Computed values

Task: estimate the HSE06 on r²SCAN geometries result for a Ga atom (bonded to 4 O at 1.84 to 1.88 Å) in amorphous In-Ga oxide (In:Ga = 3:1) (defect-free, quenched sample 4) (remark: such values missed their lab check; a learned potential made the glass).
Answer: nuclear quadrupole coupling constant C_Q of ⁷¹Ga 17.9 MHz

Task: estimate the DFT-r2SCAN result for a Ga atom (bonded to 4 O; 3.35 Å from the defect) at interstitial H (charge -1; as a hydroxyl; nearest metals Ga at 2.5 Å, Ga at 2.5 Å, Ga at 2.8 Å, Ga at 3.0 Å and Ga at 3.0 Å) in am-Ga2O3 (remark: such values missed their lab check; a learned potential made the glass; metals trap two of the electrons, and in HSE06 such forms are almost never as stable as charge +1; includes a lasting rearrangement of the glass; the sign means little, as η is near 1).
Answer: nuclear quadrupole coupling constant C_Q of ⁷¹Ga 25.1 MHz and η (EFG) 0.96

Task: estimate the LAK on r²SCAN geometries result for a Ga atom (bonded to 5 O; 2.46 Å from the defect) at interstitial H (charge +1; as a hydroxyl; nearest metals Ga at 2.4 Å, Ga at 2.5 Å, Ga at 2.5 Å, Ga at 2.6 Å and Zn at 2.8 Å) in low-density a-InGaZnO4 model with ρ = 5.24 g·cm⁻³ (remark: such values missed their lab check; a learned potential made the glass).
Answer: nuclear quadrupole coupling constant C_Q of ⁷¹Ga -13.0 MHz

Q: What does LAK on r²SCAN geometries give for a Ga atom (with a share of the trapped electrons; neighbours O at 1.88, 1.88 and 1.93 Å; nearest metal Ga at 2.68 Å; 1.57 Å from the defect) at an O vacancy (charge 0; the missing O was bonded to 2 Ga and 1 Zn; nearest metals Ga at 1.6 Å, Ga at 1.6 Å, Zn at 2.4 Å, Zn at 3.2 Å and Zn at 3.6 Å) in amorphous In-Ga-Zn oxide (In:Ga:Zn = 1:1:2) (remark: such values missed their lab check; a learned potential made the glass)?
A: The nuclear quadrupole coupling constant C_Q of ⁷¹Ga is -16.4 MHz and the η (EFG) is 0.73.

Task: estimate the HSE06 on r²SCAN geometries result for a Ga atom (bonded to 4 O at 1.80 to 1.93 Å) in amorphous oxide with a metal composition of In:Ga:Zn = 1:4:1 (quenched structure 2, no defects) (remark: such values missed their lab check; a learned potential made the glass).
Answer: nuclear quadrupole coupling constant C_Q of ⁷¹Ga 15.2 MHz

Task: estimate the DFT-r2SCAN result for a Ga atom (bonded to 4 O; 3.52 Å from the defect) at an O vacancy holding one H (charge -1; as H on metal; the missing O was bonded to 2 In and 1 Ga; nearest metals In at 1.4 Å, In at 1.8 Å, Ga at 2.3 Å, Zn at 3.4 Å and Zn at 3.4 Å) in amorphous oxide with a metal composition of In:Ga:Zn = 1:3:2 (remark: such values missed their lab check; a learned potential made the glass; metals trap two of the electrons, and in HSE06 such forms are almost never as stable as charge +1).
Answer: nuclear quadrupole coupling constant C_Q of ⁷¹Ga 8.3 MHz and η (EFG) 0.40

Q: What does HSE06 on r²SCAN geometries give for a Ga atom (bonded to 4 O and 1 H; to 4 O without the defect; 1.83 Å from the defect) at interstitial H (charge -1; as H on metal; nearest metals In at 1.8 Å, Ga at 1.8 Å, Zn at 2.8 Å, Ga at 3.0 Å and In at 3.1 Å) in amorphous In-Ga-Zn oxide (In:Ga:Zn = 2:3:1) (remark: such values missed their lab check; a learned potential made the glass; usually not the lowest form at this charge; the sign means little, as η is near 1)?
A: The nuclear quadrupole coupling constant C_Q of ⁷¹Ga is -20.1 MHz.

Q: What does HSE06 on r²SCAN geometries give for a Ga atom (with a share of the trapped electrons; neighbours O at 1.90, 1.92 and 1.97 Å; nearest metal Ga at 2.80 Å; 1.55 Å from the defect) at an O vacancy (charge 0; the missing O was bonded to 2 In and 2 Ga; nearest metals Ga at 1.5 Å, Ga at 1.7 Å, In at 2.3 Å, In at 2.4 Å and Ga at 3.4 Å) in amorphous oxide with a metal composition of In:Ga:Zn = 4:1:1 (remark: such values missed their lab check; a learned potential made the glass; the structure isn't a minimum in HSE06)?
A: The nuclear quadrupole coupling constant C_Q of ⁷¹Ga is 16.2 MHz and the η (EFG) is 0.43.